{"formula": "CsCdI3", "sg": "C2/m, monoclinic", "xc": "HSE06 hybrid DFT", "atomic volume [Å³ per atom]": 59}
{"formula": "ScB", "sg": "R-3m, rhombohedral", "xc": "DFT (PBE)", "atomic volume [Å³ per atom]": 14}
{"formula": "ThCo2Ni3", "sg": "Cmmm, orthorhombic", "xc": "r2SCAN meta-GGA", "atomic volume [Å³ per atom]": 14}
{"formula": "CsInGa2", "sg": "Imm2, orthorhombic", "xc": "r2SCAN meta-GGA", "atomic volume [Å³ per atom]": 29}